phonons alone in r²SCAN, at 300 K gives BaLuTe2 [R-3m] a mean free path of electrons at 300 K of 8.6 nm.
phonons alone in PBEsol, at 300 K predicts that AlPPt$_5$ [P4/mmm, No. 123] has a mean free path of electrons at 300 K of 22.7 nm.
phonons alone in PBEsol, at 300 K gives Nb2ZnC [P63/mmc] a mean free path of electrons at 300 K of 6.4 nm.
phonons alone in PBEsol, at 300 K gives NiAs-type PdSb a mean free path of electrons at 300 K of 7.7 nm.
phonons alone in PBEsol, at 300 K gives Cu$_2$KSi [R$\bar{3}$m, No. 166] a mean free path of electrons at 300 K of 9.5 nm.
phonons alone in PBEsol, at 300 K predicts that shandite-type Pb$_2$Pd$_3$S$_2$ has a mean free path of electrons at 300 K of 9.3 nm.
phonons alone in PBEsol, at 300 K predicts that LaGaSi [I41md] has a mean free path of electrons at 300 K of 10.7 nm.
phonons alone in PBEsol, at 300 K predicts that Ca4LaN3 [R-3m] has a mean free path of electrons at 300 K of 22.8 nm.
phonons alone in PBEsol, at 300 K predicts that Cr3Si-type PtV$_3$ has a mean free path of electrons at 300 K of 1.0 nm.
phonons alone in PBEsol, at 300 K predicts that La2IrI [R-3m] has a mean free path of electrons at 300 K of 9.0 nm.
phonons alone in PBEsol, at 300 K gives hexagonal MoP a mean free path of electrons at 300 K of 11.2 nm.
phonons alone in r²SCAN, at 300 K predicts that AsHf$_2$SiTe$_2$ [P$\bar{4}$m2, No. 115] has a mean free path of electrons at 300 K of 16.1 nm.
phonons alone in PBEsol, at 300 K predicts that rock-salt SeY [Fm$\bar{3}$m, No. 225] has a mean free path of electrons at 300 K of 3.8 nm.
phonons alone in PBEsol, at 300 K predicts that CaZn [Cmcm, No. 63] has a mean free path of electrons at 300 K of 6.9 nm.
phonons alone in PBEsol, at 300 K gives LiNiRhGe [F-43m] a mean free path of electrons at 300 K of 18.1 nm.
phonons alone in PBEsol, at 300 K gives PSiW$_2$ [P$\bar{6}$m2, No. 187] a mean free path of electrons at 300 K of 7.9 nm.
phonons alone in PBEsol, at 300 K gives Mg2OsSi [P63/mmc] a mean free path of electrons at 300 K of 4.4 nm.
phonons alone in PBEsol, at 300 K predicts that Ni$_2$Si$_2$Th [I4/mmm, No. 139] has a mean free path of electrons at 300 K of 7.6 nm.
phonons alone in PBEsol, at 300 K predicts that Ga$_4$Na [I4/mmm, No. 139] has a mean free path of electrons at 300 K of 13.5 nm.
phonons alone in PBEsol, at 300 K gives Ta2CrOs [Fm-3m] a mean free path of electrons at 300 K of 30.4 nm.
phonons alone in PBEsol, at 300 K predicts that L12 YAl3 [Pm-3m] has a mean free path of electrons at 300 K of 17.9 nm.
phonons alone in PBEsol, at 300 K predicts that Lu$_2$PtZn [Fm$\bar{3}$m, No. 225] has a mean free path of electrons at 300 K of 6.9 nm.
phonons alone in PBEsol, at 300 K gives BaGePd$_2$ [Pmmn, No. 59] a mean free path of electrons at 300 K of 9.6 nm.
phonons alone in PBEsol, at 300 K gives inverse perovskite InLu$_3$N a mean free path of electrons at 300 K of 10.6 nm.